DFT results

monoclinic Mg₂Sn₂GeO₈(100) surface (C2/m), 5.0 Å thick by MACE-MPA-0 (machine-learned potential) -> surface energy 0.6 J/m²
tetragonal HfTiNiSi₂(100) surface (I4̄m2), 7.6 Å thick by DFT (r2SCAN) -> surface energy 1.7 J/m²
orthorhombic Mo₂CoB₂(100) surface (Immm), 9.4 Å thick by r2SCAN+rVV10 -> surface energy 4.4 J/m²
cubic V(111) surface (Im3̄m), 12.0 Å thick by DFT (r2SCAN) -> surface energy 3.0 J/m²; vs lab value: V (bcc, Im-3m): mean surface energy 2.5 J/m²